Calculated properties

We ran LDA on r2SCAN+rVV10 geometries on a free-standing HfO₂ slab (parent phase: cubic Fm-3m, orientation: (111), cation layers: 5) (O → NH substitution, 2 per 44 Å² on each side) (remark: not checked against measurements; the film left that phase as it relaxed, and what it became depends on the search) and found that its surface excess energy per unit area, averaged over the top and bottom surfaces and referenced to the crystal and free NH₃ and H₂O at 0 K is 1.878 J/m2 and its energy with respect to the bulk monoclinic (P21/c) phase and isolated NH₃ and H₂O molecules at 0 K is 681.6 meV per cation.